| formula | system | theory | remark | result |
|---|---|---|---|---|
| isolated neutral Rb–Cs atom pair | lowest-energy electronic solution found, vs. two non-interacting atoms | scalar-relativistic Hartree-Fock | not checked against measurements | interaction energy (2.4 Å apart) 4.861 eV; interaction energy (2.6 Å apart) 3.044 eV; interaction energy (2.8 Å apart) 1.991 eV; interaction energy (3 Å apart) 1.363 eV; interaction energy (3.25 Å apart) 0.888 eV; interaction energy (3.5 Å apart) 0.590 eV |
| isolated neutral F–Na atom pair | lowest-energy electronic solution found, vs. two non-interacting atoms | scalar-relativistic r2SCAN | not checked against measurements | interaction energy (0.1 Å apart) 7566.8 eV; interaction energy (0.125 Å apart) 5308.3 eV; interaction energy (0.15 Å apart) 3916.6 eV; interaction energy (0.2 Å apart) 2367.6 eV; interaction energy (0.25 Å apart) 1548.6 eV; interaction energy (0.3 Å apart) 1045.8 eV |
| an isolated pair of neutral S and Sb atoms | lowest electronic state found, relative to the separate atoms | scalar-relativistic PBE0 | not checked against measurements | interaction energy (0.6 Å apart) 885.7 eV; interaction energy (0.7 Å apart) 530.6 eV; interaction energy (0.8 Å apart) 322.9 eV; interaction energy (0.9 Å apart) 204.5 eV; interaction energy (1 Å apart) 134.3 eV; interaction energy (1.1 Å apart) 90.05 eV |
| isolated neutral Ar–Pb atom pair | lowest-energy electronic solution found, vs. two non-interacting atoms | scalar-relativistic MP2 | not checked against measurements | interaction energy (0.9 Å apart) 277.0 eV |
| isolated neutral Zn–Pt atom pair | lowest-energy electronic solution found, vs. two non-interacting atoms | scalar-relativistic Hartree-Fock | not checked against measurements | interaction energy (0.8 Å apart) 467.7 eV; interaction energy (0.9 Å apart) 284.5 eV |
| isolated neutral Nb–Nb atom pair | lowest-energy electronic solution found, vs. two non-interacting atoms | scalar-relativistic r2SCAN | not checked against measurements | interaction energy (0.3 Å apart) 10168.8 eV; interaction energy (0.35 Å apart) 6868.3 eV; interaction energy (0.4 Å apart) 4893.1 eV; interaction energy (0.45 Å apart) 3447.9 eV; interaction energy (0.5 Å apart) 2467.9 eV; interaction energy (0.6 Å apart) 1372.8 eV |
| an isolated pair of neutral Ru and Cd atoms | lowest electronic state found, relative to the separate atoms | scalar-relativistic MP2 | not checked against measurements | interaction energy (0.9 Å apart) 352.2 eV; interaction energy (1 Å apart) 222.3 eV; interaction energy (1.1 Å apart) 144.6 eV; interaction energy (1.2 Å apart) 95.22 eV; interaction energy (1.3 Å apart) 61.34 eV; interaction energy (1.4 Å apart) 40.13 eV |
| an isolated pair of neutral He and Bi atoms | lowest electronic state found, relative to the separate atoms | scalar-relativistic r2SCAN | not checked against measurements; lacks spin-orbit coupling, which matters here | interaction energy (2 Å apart) 1.545 eV; interaction energy (2.2 Å apart) 0.885 eV; interaction energy (2.4 Å apart) 0.507 eV; interaction energy (2.6 Å apart) 0.290 eV; interaction energy (2.8 Å apart) 0.165 eV; interaction energy (3 Å apart) 0.094 eV |
| isolated neutral Mo–Tl atom pair | lowest-energy electronic solution found, vs. two non-interacting atoms | scalar-relativistic MP2 | not checked against measurements | interaction energy (1 Å apart) 283.4 eV |
| isolated neutral Ar–As atom pair | lowest-energy electronic solution found, vs. two non-interacting atoms | scalar-relativistic MP2 | not checked against measurements | interaction energy (1.5 Å apart) 15.19 eV; interaction energy (1.6 Å apart) 10.59 eV; interaction energy (1.8 Å apart) 5.570 eV; interaction energy (2 Å apart) 3.394 eV; interaction energy (2.2 Å apart) 2.464 eV; interaction energy (2.4 Å apart) 1.458 eV |
| isolated neutral Co–Bi atom pair | lowest-energy electronic solution found, vs. two non-interacting atoms | scalar-relativistic PBE0 | not checked against measurements; lacks spin-orbit coupling, which matters here | interaction energy (1 Å apart) 195.1 eV; interaction energy (1.1 Å apart) 125.1 eV; interaction energy (1.2 Å apart) 79.78 eV; interaction energy (1.3 Å apart) 51.43 eV; interaction energy (1.4 Å apart) 33.61 eV; interaction energy (1.5 Å apart) 21.33 eV |
| isolated neutral Pd–Bi atom pair | lowest-energy electronic solution found, vs. two non-interacting atoms | scalar-relativistic LDA | not checked against measurements; lacks spin-orbit coupling, which matters here | interaction energy (1.2 Å apart) 134.2 eV; interaction energy (1.3 Å apart) 86.07 eV; interaction energy (1.4 Å apart) 54.41 eV; interaction energy (1.5 Å apart) 33.92 eV; interaction energy (1.6 Å apart) 20.44 eV; interaction energy (1.8 Å apart) 5.827 eV |
| isolated neutral B–Ne atom pair | lowest-energy electronic solution found, vs. two non-interacting atoms | scalar-relativistic PBE0 | not checked against measurements | interaction energy (0.25 Å apart) 793.2 eV; interaction energy (0.3 Å apart) 555.7 eV; interaction energy (0.35 Å apart) 409.1 eV; interaction energy (0.4 Å apart) 300.6 eV; interaction energy (0.45 Å apart) 220.2 eV; interaction energy (0.5 Å apart) 161.2 eV |
| an isolated pair of neutral Br and Sb atoms | lowest electronic state found, relative to the separate atoms | scalar-relativistic ωB97M-V | not checked against measurements | interaction energy (0.3 Å apart) 10566.6 eV; interaction energy (0.35 Å apart) 7193.8 eV; interaction energy (0.4 Å apart) 5059.6 eV; interaction energy (0.45 Å apart) 3563.8 eV; interaction energy (0.5 Å apart) 2589.1 eV; interaction energy (0.6 Å apart) 1476.9 eV |
| isolated neutral Rb–Sb atom pair | lowest-energy electronic solution found, vs. two non-interacting atoms | scalar-relativistic CCSD(T) | not checked against measurements | interaction energy (2.6 Å apart) 0.540 eV; interaction energy (2.8 Å apart) -0.160 eV; interaction energy (3 Å apart) -0.641 eV |
| isolated neutral Fe–Xe atom pair | lowest-energy electronic solution found, vs. two non-interacting atoms | scalar-relativistic CCSD(T) | not checked against measurements | interaction energy (1.1 Å apart) 107.2 eV; interaction energy (1.3 Å apart) 48.30 eV; interaction energy (1.4 Å apart) 32.45 eV; interaction energy (1.5 Å apart) 22.05 eV; interaction energy (1.6 Å apart) 15.16 eV; interaction energy (1.8 Å apart) 7.518 eV |
| isolated neutral Mn–Ta atom pair | lowest-energy electronic solution found, vs. two non-interacting atoms | scalar-relativistic r2SCAN | not checked against measurements; lacks spin-orbit coupling, which matters here | interaction energy (1 Å apart) 118.3 eV; interaction energy (1.1 Å apart) 67.64 eV; interaction energy (1.2 Å apart) 37.58 eV; interaction energy (1.3 Å apart) 19.69 eV; interaction energy (1.4 Å apart) 9.269 eV; interaction energy (1.5 Å apart) 3.453 eV |
| an isolated pair of neutral C and Ga atoms | lowest electronic state found, relative to the separate atoms | scalar-relativistic ωB97M-V | not checked against measurements | interaction energy (0.4 Å apart) 763.9 eV; interaction energy (0.45 Å apart) 543.6 eV; interaction energy (0.5 Å apart) 389.3 eV; interaction energy (0.6 Å apart) 210.5 eV; interaction energy (0.7 Å apart) 121.9 eV; interaction energy (0.8 Å apart) 74.18 eV |
| isolated neutral Zr–Rh atom pair | lowest-energy electronic solution found, vs. two non-interacting atoms | scalar-relativistic LDA | not checked against measurements | interaction energy (0.3 Å apart) 10662.6 eV; interaction energy (0.35 Å apart) 7265.4 eV; interaction energy (0.4 Å apart) 5127.6 eV; interaction energy (0.45 Å apart) 3596.7 eV; interaction energy (0.5 Å apart) 2597.4 eV; interaction energy (0.6 Å apart) 1465.8 eV |
| isolated neutral Cs–Re atom pair | lowest-energy electronic solution found, vs. two non-interacting atoms | scalar-relativistic r2SCAN | not checked against measurements | interaction energy (0.9 Å apart) 510.1 eV; interaction energy (1 Å apart) 325.0 eV; interaction energy (1.1 Å apart) 210.2 eV |
| isolated neutral Ca–Se atom pair | lowest-energy electronic solution found, vs. two non-interacting atoms | scalar-relativistic Hartree-Fock | not checked against measurements | interaction energy (0.6 Å apart) 698.1 eV; interaction energy (0.7 Å apart) 430.3 eV; interaction energy (0.8 Å apart) 281.2 eV; interaction energy (0.9 Å apart) 187.9 eV; interaction energy (1 Å apart) 125.7 eV; interaction energy (1.1 Å apart) 83.80 eV |
| isolated neutral Ge–Ge atom pair | lowest-energy electronic solution found, vs. two non-interacting atoms | scalar-relativistic Hartree-Fock | not checked against measurements | interaction energy (0.6 Å apart) 902.0 eV; interaction energy (0.7 Å apart) 532.5 eV; interaction energy (0.8 Å apart) 300.7 eV; interaction energy (0.9 Å apart) 173.9 eV; interaction energy (1 Å apart) 105.0 eV; interaction energy (1.1 Å apart) 65.80 eV |
| isolated neutral Fe–Re atom pair | lowest-energy electronic solution found, vs. two non-interacting atoms | scalar-relativistic MP2 | not checked against measurements; lacks spin-orbit coupling, which matters here; far from CCSD(T), as second order isn't enough | interaction energy (1.3 Å apart) 20.35 eV; interaction energy (1.4 Å apart) 8.584 eV; interaction energy (1.5 Å apart) 1.968 eV |
| isolated neutral Zr–Ta atom pair | lowest-energy electronic solution found, vs. two non-interacting atoms | scalar-relativistic PBE0 | not checked against measurements | interaction energy (0.35 Å apart) 9822.6 eV; interaction energy (0.4 Å apart) 6737.2 eV; interaction energy (0.45 Å apart) 4734.3 eV; interaction energy (0.5 Å apart) 3346.3 eV; interaction energy (0.6 Å apart) 1749.6 eV; interaction energy (0.7 Å apart) 992.0 eV |
| isolated neutral He–Ru atom pair | lowest-energy electronic solution found, vs. two non-interacting atoms | scalar-relativistic Hartree-Fock | not checked against measurements | interaction energy (1.3 Å apart) 5.209 eV; interaction energy (1.4 Å apart) 3.607 eV; interaction energy (1.5 Å apart) 2.519 eV; interaction energy (1.6 Å apart) 1.833 eV; interaction energy (1.8 Å apart) 1.036 eV; interaction energy (2 Å apart) 0.631 eV |
| isolated neutral Be–O atom pair | lowest-energy electronic solution found, vs. two non-interacting atoms | scalar-relativistic PBE0 | not checked against measurements | interaction energy (1.2 Å apart) -4.156 eV |
| isolated neutral Ta–Ir atom pair | lowest-energy electronic solution found, vs. two non-interacting atoms | scalar-relativistic ωB97M-V | not checked against measurements | interaction energy (1 Å apart) 277.5 eV |
| an isolated pair of neutral N and Sb atoms | lowest electronic state found, relative to the separate atoms | scalar-relativistic CCSD(T) | not checked against measurements | interaction energy (1 Å apart) 63.81 eV; interaction energy (1.1 Å apart) 38.61 eV; interaction energy (1.2 Å apart) 21.83 eV; interaction energy (1.3 Å apart) 11.00 eV; interaction energy (1.4 Å apart) 4.252 eV; interaction energy (1.5 Å apart) 0.228 eV |
| an isolated pair of neutral Na and Cl atoms | lowest electronic state found, relative to the separate atoms | scalar-relativistic r2SCAN | not checked against measurements | interaction energy (0.125 Å apart) 9576.7 eV; interaction energy (0.15 Å apart) 7047.5 eV; interaction energy (0.2 Å apart) 4130.7 eV; interaction energy (0.25 Å apart) 2595.6 eV; interaction energy (0.3 Å apart) 1733.1 eV; interaction energy (0.35 Å apart) 1222.2 eV |
| an isolated pair of neutral Ti and Fe atoms | lowest electronic state found, relative to the separate atoms | scalar-relativistic Hartree-Fock | not checked against measurements | interaction energy (0.5 Å apart) 1053.2 eV; interaction energy (0.6 Å apart) 535.8 eV; interaction energy (0.7 Å apart) 283.9 eV; interaction energy (0.8 Å apart) 159.7 eV; interaction energy (0.9 Å apart) 94.85 eV; interaction energy (1 Å apart) 58.39 eV |
| isolated neutral C–Hf atom pair | lowest-energy electronic solution found, vs. two non-interacting atoms | scalar-relativistic Hartree-Fock | not checked against measurements; lacks spin-orbit coupling, which matters here | interaction energy (1.4 Å apart) 3.367 eV; interaction energy (1.5 Å apart) 0.818 eV; interaction energy (1.6 Å apart) -0.668 eV |
| isolated neutral Ni–Ni atom pair | lowest-energy electronic solution found, vs. two non-interacting atoms | scalar-relativistic PBE0 | not checked against measurements | interaction energy (1.2 Å apart) 26.62 eV; interaction energy (1.3 Å apart) 15.59 eV; interaction energy (1.4 Å apart) 8.644 eV; interaction energy (1.5 Å apart) 4.438 eV; interaction energy (1.6 Å apart) 1.866 eV; interaction energy (1.8 Å apart) -0.589 eV |